Compound; Case; Method; Remark; Result
slab model of the orthorhombic Pca21 ZrO2 (001) surface (free-standing, 6 cation layers); 1 by 2 cell, polar axis c, positive face gains 1 F⁻ and negative face has as many O swapped out for F per 53 Å² cell; r²SCAN+rVV10; "not checked against measurements; the k-mesh can miss a band edge"; "electron affinity from the bulk CBM at the positive polar surface 3.85 eV; electron affinity from the bulk CBM at the negative polar surface 3.39 eV"
In-Zn-O in the amorphous phase (In:Zn at. ratio 5:1); O atom (bonded to 3 In at 2.05 to 2.17 Å), defect-free quenched configuration #2; r2SCAN meta-GGA; "such values missed their lab check; a learned potential made the glass"; "¹⁷O quadrupole coupling C_Q (eQV_zz/h) 5.25 MHz; quadrupolar asymmetry 0.67"
InGaZnO4 with an amorphous structure; "O atom (bonded to 1 In and 3 Zn; 3.54 Å from the defect) at an O vacancy (charge +2; the missing O was bonded to 2 Ga and 1 Zn; nearest metals Zn at 1.8 Å, Ga at 2.2 Å, Ga at 2.3 Å, Zn at 2.9 Å and Zn at 3.4 Å)"; LAK on r²SCAN geometries; "such values missed their lab check; a learned potential made the glass"; ¹⁷O quadrupole coupling C_Q (eQV_zz/h) 3.05 MHz
the aqueous conversion of [Sc(C2H6O7P2)(H2O)5]⁺ (capped trigonal prismatic, singlet, ligand bound by 2 phosphoryl O, protonated at alcohol O and phosphoryl O ×2) to [Sc(C2H6O7P2)(H2O)4]⁺ (octahedral, singlet, ligand bound by 2 phosphoryl O, protonated at alcohol O and phosphoryl O ×2); "balanced by liquid water; ligand, in any protonation state: 1-hydroxyethane-1,1-diphosphonate"; r²SCAN-D4/SMD//B3LYP-D4 with no outer waters; not checked against measurements; standard Gibbs energy difference (products − reactants) at 25 °C -1.2 kJ/mol